Crystal & System & Theory & Remark & Result \\
\hline
(100) surface of Si₀.₅Ge₀.₅ in the 2×1 reconstruction with one H at each end of every dimer & etch step (*Si)SiH3 → *SiH + SiH2(g) (SiH2 leaving; once the site has reacted with 2 H2), at the Si that starts bonded to H at 1.48, H at 1.48, H at 1.49 and Si at 2.35 Å, whose 1.48 Å bond breaks, whose 2.35 Å bond breaks, 1.22 nm² cell & r²SCAN+rVV10 & one random arrangement of the alloy; the saddle covers only part of the step & Si-H distance at the transition state (a bond that the reaction forms) 1.72 Å; Si-H distance at the transition state (a bond that the reaction breaks) 1.68 Å; Si-Si distance at the transition state (a bond that the reaction breaks) 2.40 Å \\
monolayer WS2 on a polar monolayer of α-In2Se3 & √7×√7 on 2×2 cells, rotated by 19°, the polar layer strained to fit, the polar layer's dipole away from WS2, which lies on its sixfold side & optB86b-vdW & not checked against measurements & electrostatic potential step (vacuum above minus below) -0.914 V \\